Crystal & Space group & Case & Method & Result \\
\hline
PdSO4 & C2/c & V substituting for S, 1 in 8 & AM05 & total spin magnetic moment of the cell 0.958 Bohr magnetons; largest single-site spin moment (m_max) 0.119 Bohr magnetons \\
Ta2VO6 & C2/m & neutral vanadium vacancy, 36-site supercell & vdW-DF-C09 & total spin magnetic moment of the cell 7 Bohr magnetons; largest single-site spin moment (m_max) 2.583 Bohr magnetons \\
GaAl6PAs6 & R3m & neutral native phosphorus interstitial, 42-site supercell & MS1 & total spin magnetic moment of the cell 0.983 Bohr magnetons; largest single-site spin moment (m_max) 0.272 Bohr magnetons \\
thortveitite-type In2Si2O7 & - & niobium at the indium position, substituted fraction x = 1/6 & PBEsol+SOC & total spin magnetic moment of the cell 1.919 Bohr magnetons; largest single-site spin moment (m_max) 1.281 Bohr magnetons; largest orbital moment magnitude on any atom 0.059 Bohr magnetons \\